DFT results

a 4-atom Cu cluster on Si(100)-(2×1), with one NH2 and one H on each dimer, and every NH2 on the same side of the row, lowest form found, unreacted with the surface by HSE06+D3(BJ)//r2SCAN+rVV10 (remark: the same calculation in r2SCAN+rVV10 missed its lab check; an atom lies within the surface; rests on an intact structure that is metastable against reacting with the surface) → binding energy per atom against free atoms (positive if bound) 2.44 eV, energy to split into adsorbed clusters of 2 and 2 atoms 0.78 eV